Computed values

At the PBEsol level, TiZrPb$_2$O$_6$ in R3m (uniaxial ε_[0001] = -3%, ε$_⊥$ = 0) shows a m$_h$* (harmonic average over directions) of 0.537 m_0, a strain energy E$_s$ of 8.637 meV/atom and a uniaxial stress σ (positive in tension) of -6.702 GPa.